formula	space group	functional	result
Sn5Te6	C2/m, no. 12	the Boltzmann equation for a metal (r2SCAN, scaled by Ziman's formula, with PBEsol's spin-orbit correction)	phonon-limited resistivity at 77 K from the Ziman formula (r2SCAN, including any spin-orbit correction) 32.16 μΩ-cm
Hg4TeSe2S	I-42m, no. 121	r2SCAN+rVV10	formation energy per atom -0.2 eV/atom